- amorphous multicomponent oxide with In, Ga and Zn cations in a mole ratio of 2:1:1, In atom (bonded to 5 O; 2.79 Å from the defect) at an O vacancy with one H 2.3 Å away (charge -1; as H on metal; the missing O was bonded to 1 In and 2 Ga; the metals nearest to the vacant site are Ga at 1.7 Å, In at 1.7 Å, Ga at 2.2 Å, Zn at 3.2 Å and In at 3.2 Å): HSE06 on r2SCAN geometries (remark: such values missed their lab check, which had only other elements; a learned potential made the glass; it may ionize in a larger cell; metals trap two of the electrons, and in HSE06 such forms are almost never as stable as charge +1) quadrupole coupling C_Q of ¹¹⁵In 264 MHz
- amorphous Nb2O5, one N2 molecule, at one cell's bottleneck, in a ring of 5 Nb and 5 O atoms, centred 1.98 Å from the nearest atom of the undisturbed glass, closest contact N to O 2.29 Å: PBE0-D3(BJ) on r2SCAN+rVV10 geometries (remark: not checked against measurements; a learned potential made the glass; bonds of the glass change) barrier to permeation (highest point of the easiest path through the glass, relative to the free gas) 2.90 eV, barrier to diffusion (highest point of the easiest path through the glass, relative to the lowest site) 2.78 eV
- baddeleyite (zirconium(IV) oxide), Cu replacing Zr (CuZr), M_tot = 3 μ_B at q = +2, M_tot = 2 μ_B at q = +1: DFT-HSE06 (remark: the same atoms are lower as another defect; the spin is unsure; such values missed their lab check) effective phonon energy (charge +2, along the +2/+1 configuration coordinate) 32 meV, relaxation energy (charge +1, from the geometry of charge +2) 1.26 eV, Huang Rhys factor (charge +1, from the geometry of charge +2) 30, effective phonon energy (charge +1, along the +2/+1 configuration coordinate) 37 meV, emission width at 0 K (electron capture at charge +2) 0.57 eV
- sinoite (disilicon dinitride oxide), Cr replacing Si (CrSi), M_tot = 3 μ_B at q = -3, M_tot = 4 μ_B at q = -4: DFT-HSE06 (remark: one charge is never the lowest (negative U); the same atoms are lower as another defect; the spin is unsure; an unsure charge correction; such barriers missed their lab check, and real ones can be far lower) classical capture barrier from the configuration-coordinate curves (electron capture at charge -3) 0.04 eV, Marcus capture barrier (electron capture at charge -3) 0.05 eV
- α-cristobalite SiO2(101) with 4.9 single silanols per nm², reaction O-Ti(C5Me5)(OMe)2* + H2O → O-Ti(C5Me5)(OH)(OMe)* + MeOH (co-reactant's ligand exchange; following O-H* + Ti(C5Me5)(OMe)3 → O-Ti(C5Me5)(OMe)2* + MeOH; the grafted Ti is bonded to one O of the surface), 1.63 nm² cell: r2SCAN+rVV10 highest occupied level of the slab (before the step, relative to vacuum) -5.42 eV, lowest unoccupied level of the slab (before the step, relative to vacuum) -2.03 eV, change in the cell's outward dipole (at the transition state, from the surface before the step) 0.10 e Å, Hirshfeld charge of the reacting Ti atom (at the transition state) 0.91 e
- Gd-substituted polar orthorhombic HfO₂ with Gd on 6.25% of cation sites and 1.56% of the O sites vacant to compensate it, -2% biaxially strained (111) film, disorder represented by a single Hf₃₀Gd₂O₆₃ SQS, concerted polarization flip via Pbcm as the oxygens pass between cations from one side of their plane to the other: DFT-PBEsol (remark: the same calculation in r2SCAN+rVV10 missed its lab check; real films switch at far lower fields) intrinsic coercive field from the path's steepest slope (forward) 16.8 MV/cm, intrinsic coercive field from the path's steepest slope (backward) 16.9 MV/cm
- detachment of the CCHCHCHCH ring from Rh(cyclo[CCHCHCHCH])(CH₂CHCHCH₂)* on Rh(111), with the ring and Rh(CH₂CHCHCH₂) both remaining adsorbed: harmonic transition-state theory on optB88-vdW//rev-vdW-DF2 (remark: the same calculation in rev-vdW-DF2 missed its lab check on barriers; an adsorbate's ring lies on the surface, and has nearly left its metal) log10 of the forward rate constant in s⁻¹ (200 °C) 3.7, log10 of the forward rate constant in s⁻¹ (300 °C) 5.2, log10 of the forward rate constant in s⁻¹ (400 °C) 6.3
- the reaction NiCp2(g) + 3 Al(N(CH3)2)3(g) → NiAl3(s) + 9 CH3NCH2(g) + 5 C2H2(g) + 9/2 H2(g): RPBE//rev-vdW-DF2 (remark: this method missed its lab check, putting depositions too far uphill) electronic reaction energy 17.64 eV, reaction free energy with each gas at 1 bar (200 °C) 4.91 eV, reaction free energy with each gas at 1 bar (300 °C) 2.67 eV, reaction free energy with each gas at 1 bar (400 °C) 0.42 eV
- gaseous BiBr3, name: bismuth tribromide: binary-encounter-Bethe (BEB) theory on G0W0 levels//ωB97X-D3(BJ) (remark: not checked against measurements) electron energy at the peak of the ionization cross section 58 eV
- Si(100)-2×1 surface saturated with H–Si–Si–OH dimers, all oriented the same way within a row, C atom (in a molecule with no bond to the surface; bonded to 2 H and 2 C; one of 2 alike) of intact adsorbed BuNH2, adsorbed at an areal density of 0.85/nm²: HSE06 ΔSCF on r2SCAN+rVV10 geometries (remark: not checked against measurements; the surface is metastable, as it has a lower form) core-level C 1s binding-energy shift (relative to C bonded to 2 H and 2 C in gaseous BuNH2, a mean over 2 such atoms) -0.97 eV
- divanadium nitride (V₂N) (No. 162), Bi replacing N (Bi_N), lowest of the nonequivalent sites, elemental-reference or zero-vacancy-energy bounds for the rich limits, equilibrium with other compounds disregarded: DFT-r2SCAN (remark: not checked against measurements) solution energy (V-rich, Bi from bulk Bi) 7.72 eV, solution energy (N-rich, Bi from bulk Bi) 11.00 eV
- gallium(III) antimonide (GaSb) (No. 216), relaxed [111] tensile loading at a fixed hydrostatic pressure of 8 GPa, with the pressurized crystal as the stress and strain reference: DFT-r2SCAN transverse strain (perpendicular to the load and to [1-10], at 1% tensile strain) -0.3 %, transverse strain (perpendicular to the load and to [1-10], at 2.5% tensile strain) -0.6 %, transverse strain (perpendicular to the load and to [1-10], at 5% tensile strain) -1.2 %, transverse strain (perpendicular to the load and to [1-10], at 7.5% tensile strain) -1.7 %, transverse strain (perpendicular to the load and to [1-10], at 10% tensile strain) -2.1 %, transverse strain (perpendicular to the load and to [1-10], at 12.5% tensile strain) -2.6 %